DFT results

## tetragonal CrMoPt8 (P4/m, #83)
PET-OMat-S (machine-learned potential) results
Voigt–Reuss–Hill shear modulus: 92.62 GPa
aggregate Young's modulus Y (VRH): 244.3 GPa
elastic stiffness constant C11: 336.6 GPa
elastic stiffness constant C12: 157.3 GPa
elastic stiffness constant C13: 181.3 GPa
elastic stiffness constant C33: 307.9 GPa

## tetragonal Mg4ZnTe5 (I-4m2, #119)
PET-OMat-S (machine-learned potential) results
Voigt–Reuss–Hill shear modulus: 13.15 GPa
aggregate Young's modulus Y (VRH): 35.12 GPa
elastic stiffness constant C11: 57.04 GPa
elastic stiffness constant C12: 20.09 GPa
elastic stiffness constant C13: 29.74 GPa
elastic stiffness constant C33: 47.06 GPa

## SrAu (R-3m)
PET-MAD-S 1.6 (machine-learned potential) results
Voigt–Reuss–Hill shear modulus: 14.22 GPa
aggregate Young's modulus Y (VRH): 37.31 GPa
elastic stiffness constant C11: 67.05 GPa
elastic stiffness constant C12: 42.06 GPa
elastic stiffness constant C13: 13.74 GPa
elastic stiffness constant C33: 43.44 GPa

## tetragonal TiAg2In4 (P4/mmm, #123)
PET-MAD-S 1.6 (machine-learned potential) results
Voigt–Reuss–Hill shear modulus: 24.18 GPa
aggregate Young's modulus Y (VRH): 65.25 GPa
elastic stiffness constant C11: 108.5 GPa
elastic stiffness constant C12: 53.00 GPa
elastic stiffness constant C13: 55.30 GPa
elastic stiffness constant C33: 104.9 GPa

## monoclinic SrSn2Br5Cl (Cm, #8)
PET-OMAD-S (machine-learned potential) results
Voigt–Reuss–Hill shear modulus: 7.07 GPa
aggregate Young's modulus Y (VRH): 18.69 GPa
Poisson's ratio (Voigt–Reuss–Hill average): 0.322
vL (polycrystal): 2.496 km/s
isotropic aggregate VS: 1.279 km/s
Debye temperature from elastic wave velocities: 133.7 K

## monoclinic Sn4AsI2Br3 (C2/m, #12)
PBEsol results
Voigt–Reuss–Hill shear modulus: 10.85 GPa
aggregate Young's modulus Y (VRH): 27.57 GPa
largest normal-mode wavenumber at the simulation cell's Brillouin-zone center: 155.5 cm-1
mixing energy relative to Sn4AsI5 and Sn4AsBr5 in the C2/m structure: 2.335 meV per atom
Poisson's ratio (Voigt–Reuss–Hill average): 0.271
vL (polycrystal): 2.580 km/s

## monoclinic Sn2GeSeS2 (Cm, #8)
PET-MAD-S 1.6 (machine-learned potential) results
remark: doubtful: it relaxed to a cell whose proportions differ from the given one's by over 8%
Voigt–Reuss–Hill shear modulus: 15.24 GPa
aggregate Young's modulus Y (VRH): 38.73 GPa
largest normal-mode wavenumber at the simulation cell's Brillouin-zone center: 252.5 cm-1
Poisson's ratio (Voigt–Reuss–Hill average): 0.271
vL (polycrystal): 3.125 km/s
isotropic aggregate VS: 1.753 km/s

## monoclinic Al2TeS2 (Cc, #9)
PET-OMat-S (machine-learned potential) results
Voigt–Reuss–Hill shear modulus: 19.51 GPa
aggregate Young's modulus Y (VRH): 48.79 GPa
largest normal-mode wavenumber at the simulation cell's Brillouin-zone center: 398.7 cm-1
mixing energy relative to Al2Te3 and Al2S3 in the Cc structure: 47.87 meV per atom
Poisson's ratio (Voigt–Reuss–Hill average): 0.251
vL (polycrystal): 4.251 km/s

## tetragonal Sc2PdSi2 (P4/mbm, #127)
PET-OMAD-S (machine-learned potential) results
Voigt–Reuss–Hill shear modulus: 74.45 GPa
aggregate Young's modulus Y (VRH): 183.3 GPa
elastic stiffness constant C11: 198.1 GPa
elastic stiffness constant C12: 79.41 GPa
elastic stiffness constant C13: 73.12 GPa
elastic stiffness constant C33: 177.1 GPa

## trigonal RaCd2P2 (P-3m1, #164)
PET-MAD-S 1.6 (machine-learned potential) results
Voigt–Reuss–Hill shear modulus: 24.36 GPa
aggregate Young's modulus Y (VRH): 62.78 GPa
elastic stiffness constant C11: 85.18 GPa
elastic stiffness constant C12: 30.72 GPa
elastic stiffness constant C13: 25.99 GPa
elastic stiffness constant C33: 112.0 GPa

## monoclinic BaHCl2 (P2/m, #10)
PBEsol results
Voigt–Reuss–Hill shear modulus: 12.49 GPa
aggregate Young's modulus Y (VRH): 33.34 GPa
largest normal-mode wavenumber at the simulation cell's Brillouin-zone center: 4135 cm-1
Poisson's ratio (Voigt–Reuss–Hill average): 0.335
vL (polycrystal): 3.716 km/s
isotropic aggregate VS: 1.853 km/s

## trigonal MoVRuC (P-3m1, #164)
MACE-MPA-0 (machine-learned potential) results
Voigt–Reuss–Hill shear modulus: 74.11 GPa
aggregate Young's modulus Y (VRH): 197.8 GPa
elastic stiffness constant C11: 318.9 GPa
elastic stiffness constant C12: 140.9 GPa
elastic stiffness constant C13: 143.0 GPa
elastic stiffness constant C33: 302.9 GPa

## CsAuH2 (R-3m)
PET-MAD-S 1.6 (machine-learned potential) results
remark: doubtful: it relaxed to a cell whose proportions differ from the given one's by over 8%
Voigt–Reuss–Hill shear modulus: 7.86 GPa
aggregate Young's modulus Y (VRH): 19.03 GPa
elastic stiffness constant C11: 20.97 GPa
elastic stiffness constant C12: 9.18 GPa
elastic stiffness constant C13: 3.17 GPa
elastic stiffness constant C33: 25.58 GPa

## tetragonal RuRh3Al4 (P4/mmm, #123)
MACE-MPA-0 (machine-learned potential) results
Voigt–Reuss–Hill shear modulus: 120.8 GPa
aggregate Young's modulus Y (VRH): 302.4 GPa
elastic stiffness constant C11: 359.0 GPa
elastic stiffness constant C12: 127.1 GPa
elastic stiffness constant C13: 121.0 GPa
elastic stiffness constant C33: 370.6 GPa

## orthorhombic Ca5SSe4 (Immm, #71)
PET-OMAD-S (machine-learned potential) results
Voigt–Reuss–Hill shear modulus: 33.84 GPa
aggregate Young's modulus Y (VRH): 83.12 GPa
Poisson's ratio (Voigt–Reuss–Hill average): 0.228
vL (polycrystal): 5.099 km/s
isotropic aggregate VS: 3.026 km/s
Debye temperature from elastic wave velocities: 342.9 K

## orthorhombic ZrRuPtZn (Pmmm, #47)
SevenNet-l3i5 (machine-learned potential) results
Voigt–Reuss–Hill shear modulus: 48.45 GPa
aggregate Young's modulus Y (VRH): 134.0 GPa
Poisson's ratio (Voigt–Reuss–Hill average): 0.383
vL (polycrystal): 4.697 km/s
isotropic aggregate VS: 2.046 km/s
Debye temperature from elastic wave velocities: 271.7 K